Simulation summary

compound  symmetry  system  theory  density of states N(E) averaged over approximately EF ± 0.2 eV [states/eV per atom]
rhombohedral Ni₃Ag₃Sn₂ (112̄0) surface  R3̄m, #166  10.9 Å film  SCAN+rVV10  0.477
tetragonal CaPd₄P₂ (0 0 1) surface  P4₂/mnm, #136  9.2 Å film  r²SCAN-L  0.591